Calculated properties

migration of the complex of substitutional Zr and a vacancy on Ru sites along the Σ3 (112) symmetric tilt grain boundary about [1-10] in CsCl-structured RuAl was studied in GGA-PBEsol (remark: not checked against measurements), where its segregation energy relative to the same defect in bulk RuAl (negative = favourable) equals -1.21 eV.
Within RPBE, diffusion of the interstitial N along the coincidence interface of RuAl(110) with Ti-terminated TiN(111) (periodic interface cell with 13:21 surface cells, 11.3° between the lattices, TiN strain 1.7% × -1.2%) (remark: the same calculation in r2SCAN missed its lab check; an idealized interface) is found to have a segregation energy relative to the same defect in bulk RuAl (negative = favourable) of -2.19 eV.